formula & symmetry & case & method & remark & formation energy from the elements [eV atom⁻¹] & experiment \\
\hline
MgGeO$_3$ & P4mm & - & MACE-MPA-0+D3(BJ) (machine-learned potential) & - & -2.1 & MgGeO3 (phase not stated): formation enthalpy -1208.3 kJ/mol, or -2.5046 eV/atom (298 K) \\
Co$_2$IrSc & P4/mmm & - & HSE06 & doubtful: it includes the strain energy of another functional's geometry & 0.1 & - \\
AgBa$_2$B$_2$S$_6$ & C2/m & - & HSE06 & doubtful: it includes the strain energy of another functional's geometry & -1.1 & - \\
Pt7Ge & Fm-3m & - & WC & - & -0.1 & - \\
RhTiLiGe & F-43m & - & r²SCAN & - & -0.8 & - \\
TiFeO3 & Pm-3m & - & r²SCAN & doubtful & -1.5 & TiFeO3 (trigonal, R-3): formation enthalpy -1235 kJ/mol, or -2.56 eV/atom (298 K) \\
ZrAg$_2$Ba$_2$Se$_4$S & Cm & - & r²SCAN & doubtful: it includes the strain energy of another functional's geometry & -1.5 & - \\
Cu$_4$RhTi & F-43m & - & r²SCAN & - & -0.2 & - \\
WOBr$_2$I$_2$ & P-1 & ordered, space group P-1, 57% unlike pairs & LDA & doubtful: it includes the strain energy of another functional's geometry & -1.2 & - \\
Ti3TaSn2 & P-3m1 & - & PET-OMAD-S (machine-learned potential) & - & -0.4 & - \\
FeAs & I41md & - & MS1 & - & 0.0 & FeAs (westerveldite, Pnma): formation enthalpy -43.51 kJ/mol (298.15 K) \\
AuAlF5 & P4/n & - & rVV10 & - & -2.3 & - \\
TaMoCr2C2 & Pm & - & HSE06 & - & 0.2 & - \\
VNi$_2$Si & Pmc2$_1$ & - & LDA & doubtful: it includes the strain energy of another functional's geometry & -0.3 & - \\
LiHfIrSi & F-43m & - & RPA@r2SCAN & - & -0.8 & - \\
RuTa$_2$Ge$_2$ & P4/mbm & - & PET-OMat-S (machine-learned potential) & - & -0.2 & - \\
AuCuBr6 & R-3 & - & r2SCAN+D3(BJ) & doubtful: it includes the strain energy of another functional's geometry & -0.3 & - \\
Cu$_3$Au$_2$ & Fdd2 & - & GGA-PBEsol & - & 0.0 & - \\
SnPb$_2$SiP$_4$ & I-4 & - & GGA-PBEsol & - & 0.1 & - \\
InCoFe$_{14}$ & Cmmm & - & PET-OMat-S (machine-learned potential) & - & 0.1 & - \\
AlNb$_2$TiC$_2$ & P6$_3$/mmc & - & r²SCAN & - & -0.8 & - \\
ZrHfPb$_2$O$_6$ & P4/mmm & - & MACE-MPA-0 (machine-learned potential) & - & -2.6 & - \\
Sn$_4$PdPtBa$_2$ & Amm2 & - & GGA-PBEsol & - & -0.8 & - \\
CaSb$_2$O$_4$ & I4/mmm & - & HSE06 & doubtful: it includes the strain energy of another functional's geometry & -1.6 & - \\